First-principles data

Crystal & System & Functional & Remark & Result \\
\hline
a-InGaZnO$_4$ (cooling rate 3 K/ps) & O atom (of a hydroxyl; neighbours Ga at 2.04 Å (which has 5 O), Zn at 2.16 Å (5 O), In at 2.18 Å (6 O); H at 1.001 Å; 1.0 Å from the defect) at interstitial H (charge +1; as a hydroxyl; nearest metals Zn at 2.3 Å, Ga at 2.4 Å, Zn at 2.4 Å, In at 2.6 Å and Zn at 2.7 Å) & LAK on r²SCAN geometries & such values missed their lab check; a learned potential made the glass & oxygen-17 quadrupolar coupling C_Q -4.93 MHz; EFG tensor asymmetry 0.72 \\
Y-doped m-HfO$_2$ (P21/c), 12.5 cat% Y, with 3.12% compensating O vacancies & fully relaxed Hf$_{28}$Y$_4$O$_{62}$ supercell, one special quasi-random structure & HSE06 on r²SCAN+rVV10 geometries & not checked against measurements & energy relative to the polar o-phase (Pca2_1) -43.6 meV per formula unit \\